DFT results

crystal	space group	lab value	functional	result
Ba₂SnS₄	Ama2	-	HSE06	electronic permittivity 4.57; refractive index 2.14; birefringence 0.082; reflectance below the gap 0.132; electronic polarisability 27.2 Å³ per formula unit
ammonium metaarsenite	P2₁/c	-	HSE06	electronic permittivity 3.04; refractive index 1.74; birefringence 0.153; reflectance below the gap 0.073; electronic polarisability 7.13 Å³ per formula unit
YScGe₂O₇	C2	-	r2SCAN	electronic permittivity 3.47; ionic permittivity 7.67; refractive index 1.86; birefringence 0.046; reflectance below the gap 0.091; electronic polarisability 15.5 Å³ per formula unit
PrBO3	Pnma	-	HSE06	electronic permittivity 3.39; refractive index 1.84; birefringence 0.095; reflectance below the gap 0.088; electronic polarisability 6.37 Å³ per formula unit
CaMg(PO₄)F	C2/c	refractive index = 1.594 (isokite, at 589 nm, monoclinic)	r2SCAN	electronic permittivity 2.62; ionic permittivity 10.7; refractive index 1.62; birefringence 0.032; reflectance below the gap 0.056; electronic polarisability 7.62 Å³ per formula unit
orthorhombic-I ZrO2	Pbca	ZrO2 (baddeleyite, P21/c): size of the birefringence = 0.07 (greatest minus least index); ZrO2 (phase not stated): electronic permittivity = 4.8 (from refractive index squared), refractive index = 2.19 (average index)	HSE06	electronic permittivity 4.73; refractive index 2.18; birefringence 0.060; reflectance below the gap 0.137; electronic polarisability 4.49 Å³ per formula unit
GaSiS₃	P3̄1m	-	r²SCAN and r²SCAN+rVV10	electronic permittivity 6.88; ionic permittivity 7.09; refractive index 2.62; birefringence 0.676; reflectance below the gap 0.201; electronic polarisability 15.8 Å³ per formula unit
double perovskite Ca₂FeReO₆	-	-	PBEsol+U	electronic permittivity 10.7; ionic permittivity 15.7; refractive index 3.26; birefringence 0.275; reflectance below the gap 0.282; electronic polarisability 21.0 Å³ per formula unit